First-principles data

Y6Ge2TeS3 [C2/m, monoclinic] was studied in DFT-r2SCAN, where its average Bader volume of Y equals 16.0 Å^3, its average Bader volume of Ge equals 34.0 Å^3, its average Bader volume of Te equals 37.4 Å^3 and its average Bader volume of S equals 29.4 Å^3.
Within DFT-r2SCAN, ThGeSe [I4/mmm, tetragonal] is found to have an average Bader volume of Th of 21.7 Å^3, an average Bader volume of Ge of 23.2 Å^3 and an average Bader volume of Se of 27.8 Å^3.
Sn4PtPd3Ca2 [P-4m2, tetragonal] was studied in DFT-r2SCAN, where its average Bader volume of Ca equals 15.2 Å^3, its average Bader volume of Pd equals 24.2 Å^3, its average Bader volume of Pt equals 26.4 Å^3 and its average Bader volume of Sn equals 23.4 Å^3.
Within DFT-r2SCAN, CuS3O9 [Cc, monoclinic] is found to have an average Bader volume of Cu of 9.3 Å^3, an average Bader volume of S of 7.3 Å^3 and an average Bader volume of O of 16.0 Å^3.
Within r2SCAN+rVV10, MoLu6Sb2 [P-62m, hexagonal] is found to have an average Bader volume of Lu of 18.5 Å^3, an average Bader volume of Mo of 40.0 Å^3 and an average Bader volume of Sb of 39.0 Å^3.
SnTa3B2 [P63/mmc, hexagonal] was studied in DFT-r2SCAN, where its average Bader volume of Ta equals 13.7 Å^3, its average Bader volume of Sn equals 23.5 Å^3 and its average Bader volume of B equals 12.1 Å^3.
Within DFT-r2SCAN, hcp elemental lead is found to have an average Bader volume of Pb of 30.9 Å^3.
Within DFT-r2SCAN, RhPTe [Pbca, orthorhombic] is found to have an average Bader volume of Rh of 16.5 Å^3, an average Bader volume of P of 16.8 Å^3 and an average Bader volume of Te of 23.8 Å^3.
plutonium antimonide [P4/mmm, tetragonal] was studied in r2SCAN+rVV10, where its average Bader volume of Pu equals 23.1 Å^3 and its average Bader volume of Sb equals 31.1 Å^3.
Within DFT-r2SCAN, Co9Sc2Ca [R-3m, rhombohedral] is found to have an average Bader volume of Ca of 12.0 Å^3, an average Bader volume of Sc of 10.8 Å^3 and an average Bader volume of Co of 14.6 Å^3.
InNi2Ba2 [R-3m, rhombohedral] was studied in r2SCAN+rVV10, where its average Bader volume of Ba equals 47.1 Å^3, its average Bader volume of Ni equals 19.2 Å^3 and its average Bader volume of In equals 24.5 Å^3.
Within r2SCAN+rVV10, TaNaRbCl6 [P-31c, trigonal] is found to have an average Bader volume of Rb of 28.8 Å^3, an average Bader volume of Na of 9.1 Å^3, an average Bader volume of Ta of 12.3 Å^3 and an average Bader volume of Cl of 34.4 Å^3.
dimagnesium diborate [P1, triclinic] was studied in DFT-r2SCAN, where its average Bader volume of Mg equals 5.0 Å^3, its average Bader volume of B equals 1.4 Å^3 and its average Bader volume of O equals 15.3 Å^3.
Ru4BiCa3O14 [R-3m, rhombohedral] was studied in DFT-r2SCAN, where its average Bader volume of Ca equals 11.5 Å^3, its average Bader volume of Bi equals 15.3 Å^3, its average Bader volume of Ru equals 10.2 Å^3 and its average Bader volume of O equals 12.4 Å^3.
CuGaTeSe [I212121] was studied in r2SCAN+rVV10, where its average Bader volume of Cu equals 16.0 Å^3, its average Bader volume of Ga equals 16.4 Å^3, its average Bader volume of Te equals 35.1 Å^3 and its average Bader volume of Se equals 29.2 Å^3.
Ga9Co13 [C2/m, monoclinic] was studied in DFT-r2SCAN, where its average Bader volume of Co equals 11.9 Å^3 and its average Bader volume of Ga equals 12.6 Å^3.
Within DFT-r2SCAN, ZnBaGe [P63/mmc, hexagonal] is found to have an average Bader volume of Ba of 28.7 Å^3, an average Bader volume of Zn of 21.6 Å^3 and an average Bader volume of Ge of 32.6 Å^3.
Am3LaN4 [Cmmm, orthorhombic] was studied in DFT-r2SCAN, where its average Bader volume of La equals 19.1 Å^3, its average Bader volume of Am equals 18.3 Å^3 and its average Bader volume of N equals 14.1 Å^3.
Within r2SCAN+rVV10, HgK2Rb2P2 [R-3m, rhombohedral] is found to have an average Bader volume of Rb of 32.7 Å^3, an average Bader volume of K of 25.8 Å^3, an average Bader volume of Hg of 42.7 Å^3 and an average Bader volume of P of 46.9 Å^3.
LaNiPoO6 [C2] was studied in r2SCAN+U, where its average Bader volume of La equals 19.4 Å^3, its average Bader volume of Ni equals 7.5 Å^3, its average Bader volume of Po equals 11.8 Å^3 and its average Bader volume of O equals 14.4 Å^3.
Within DFT-r2SCAN, Mn22SiC6 [Fm-3m, cubic] is found to have an average Bader volume of Mn of 10.6 Å^3, an average Bader volume of Si of 14.0 Å^3 and an average Bader volume of C of 9.6 Å^3.
Within DFT-r2SCAN, La4NiSn2 [P21/m] is found to have an average Bader volume of La of 27.8 Å^3, an average Bader volume of Ni of 22.7 Å^3 and an average Bader volume of Sn of 43.0 Å^3.
Ce3Pb5Sn2 [Cmmm] was studied in DFT-r2SCAN, where its average Bader volume of Ce equals 23.6 Å^3, its average Bader volume of Pb equals 31.1 Å^3 and its average Bader volume of Sn equals 33.9 Å^3.
Within r2SCAN+U, CuAg3Na3F8 [C2/m, monoclinic] is found to have an average Bader volume of Na of 7.8 Å^3, an average Bader volume of Ag of 19.4 Å^3, an average Bader volume of Cu of 8.8 Å^3 and an average Bader volume of F of 14.4 Å^3.
Ti5YSr4O15 [C2/m, monoclinic] was studied in r2SCAN+U, where its average Bader volume of Sr equals 15.6 Å^3, its average Bader volume of Y equals 13.4 Å^3, its average Bader volume of Ti equals 6.7 Å^3 and its average Bader volume of O equals 12.5 Å^3.
GaRa3N3 [P63/m, hexagonal] was studied in r2SCAN+rVV10, where its average Bader volume of Ra equals 32.9 Å^3, its average Bader volume of Ga equals 14.6 Å^3 and its average Bader volume of N equals 19.4 Å^3.
ZnZrHf [Fmmm, orthorhombic] was studied in DFT-r2SCAN, where its average Bader volume of Hf equals 20.9 Å^3, its average Bader volume of Zr equals 18.6 Å^3 and its average Bader volume of Zn equals 19.4 Å^3.
La8As4Se3 [C2/m] was studied in r2SCAN+rVV10, where its average Bader volume of La equals 26.3 Å^3, its average Bader volume of As equals 35.2 Å^3 and its average Bader volume of Se equals 33.5 Å^3.
Ga2Ag5Mg [I4/mmm, tetragonal] was studied in DFT-r2SCAN, where its average Bader volume of Mg equals 6.0 Å^3, its average Bader volume of Ag equals 19.2 Å^3 and its average Bader volume of Ga equals 17.5 Å^3.
RhRu2Ti3 [P4/mmm, tetragonal] was studied in DFT-r2SCAN, where its average Bader volume of Ti equals 9.2 Å^3, its average Bader volume of Ru equals 19.8 Å^3 and its average Bader volume of Rh equals 19.7 Å^3.
Pb3Rb5Br12 [P-62m, hexagonal] was studied in r2SCAN+rVV10, where its average Bader volume of Rb equals 27.8 Å^3, its average Bader volume of Pb equals 24.7 Å^3 and its average Bader volume of Br equals 41.5 Å^3.
Within DFT-r2SCAN, Al3Zn5 [R-3m, rhombohedral] is found to have an average Bader volume of Zn of 16.3 Å^3 and an average Bader volume of Al of 13.2 Å^3.